Calculated properties

MACE-MPA-0 (machine-learned potential) predicts that TiCr2Mn in F-43m has a longitudinal acoustic velocity (polycrystalline average) of 6.138 km s⁻¹, a transverse acoustic velocity vT in polycrystalline form of 2.911 km s⁻¹ and an elastic-constant Debye temperature TD of 419.5 K.
DFT-PBEsol predicts that Al6CoCu2Ir2Ni in I4mm has a longitudinal acoustic velocity (polycrystalline average) of 5.996 km s⁻¹, a transverse acoustic velocity vT in polycrystalline form of 3.361 km s⁻¹ and an elastic-constant Debye temperature TD of 478.7 K.
DFT (r2SCAN) gives Cd3In2MgSn2Sr2 in C2 a longitudinal acoustic velocity (polycrystalline average) of 3.641 km s⁻¹, a transverse acoustic velocity vT in polycrystalline form of 2.095 km s⁻¹ and an elastic-constant Debye temperature TD of 229.1 K.
MACE-MPA-0 (machine-learned potential) gives Al4ErNb in F-43m a longitudinal acoustic velocity (polycrystalline average) of 6.384 km s⁻¹, a transverse acoustic velocity vT in polycrystalline form of 3.763 km s⁻¹ and an elastic-constant Debye temperature TD of 475.8 K.
DFT (LDA) gives BrClO4Pb2Sb2 in Amm2 a longitudinal acoustic velocity (polycrystalline average) of 3.696 km s⁻¹, a transverse acoustic velocity vT in polycrystalline form of 2.015 km s⁻¹ and an elastic-constant Debye temperature TD of 253.9 K.
DFT (LDA) gives Ca4PoTe3 in Pm-3m a longitudinal acoustic velocity (polycrystalline average) of 3.999 km s⁻¹, a transverse acoustic velocity vT in polycrystalline form of 2.364 km s⁻¹ and an elastic-constant Debye temperature TD of 248.8 K.
DFT-PBEsol gives Cd2Mg2S3Te in Pm (remark: doubtful: it relaxed to a cell whose proportions differ from the given one's by over 8%) a longitudinal acoustic velocity (polycrystalline average) of 3.474 km s⁻¹, a transverse acoustic velocity vT in polycrystalline form of 1.787 km s⁻¹ and an elastic-constant Debye temperature TD of 199.6 K.
DFT-PBEsol predicts that Al2CdSe6Zn2 in P1 has a longitudinal acoustic velocity (polycrystalline average) of 3.794 km s⁻¹, a transverse acoustic velocity vT in polycrystalline form of 2.084 km s⁻¹ and an elastic-constant Debye temperature TD of 238.1 K.
MACE-MPA-0 (machine-learned potential) gives half-Heusler AsHfIr in F-43m a longitudinal acoustic velocity (polycrystalline average) of 4.492 km s⁻¹, a transverse acoustic velocity vT in polycrystalline form of 2.112 km s⁻¹ and an elastic-constant Debye temperature TD of 264.5 K.
DFT-PBEsol predicts that SrZnInGa2 in Imm2 has a longitudinal acoustic velocity (polycrystalline average) of 3.885 km s⁻¹, a transverse acoustic velocity vT in polycrystalline form of 2.210 km s⁻¹ and an elastic-constant Debye temperature TD of 262.3 K.
DFT-PBEsol gives C4HfZr3 in Pm-3m a longitudinal acoustic velocity (polycrystalline average) of 7.601 km s⁻¹, a transverse acoustic velocity vT in polycrystalline form of 4.621 km s⁻¹ and an elastic-constant Debye temperature TD of 653.1 K.
DFT-PBEsol predicts that Ag4Au2TaNbSe3S5 in Pm has a longitudinal acoustic velocity (polycrystalline average) of 2.980 km s⁻¹, a transverse acoustic velocity vT in polycrystalline form of 1.622 km s⁻¹ and an elastic-constant Debye temperature TD of 180.7 K.
DFT-PBEsol gives CrFeMn2Ta2 in C2/m a longitudinal acoustic velocity (polycrystalline average) of 5.478 km s⁻¹, a transverse acoustic velocity vT in polycrystalline form of 2.731 km s⁻¹ and an elastic-constant Debye temperature TD of 389.7 K.
DFT-PBEsol predicts that CoFe3Mg2Sc6 in I4mm has a longitudinal acoustic velocity (polycrystalline average) of 5.583 km s⁻¹, a transverse acoustic velocity vT in polycrystalline form of 3.091 km s⁻¹ and an elastic-constant Debye temperature TD of 396.2 K.
DFT (r2SCAN) predicts that In3SbTe6Y2 in Cm has a longitudinal acoustic velocity (polycrystalline average) of 2.596 km s⁻¹, a transverse acoustic velocity vT in polycrystalline form of 1.515 km s⁻¹ and an elastic-constant Debye temperature TD of 152.9 K.
DFT-PBEsol predicts that GaAl4As5 in I-4m2 has a longitudinal acoustic velocity (polycrystalline average) of 5.582 km s⁻¹, a transverse acoustic velocity vT in polycrystalline form of 3.163 km s⁻¹ and an elastic-constant Debye temperature TD of 369.2 K.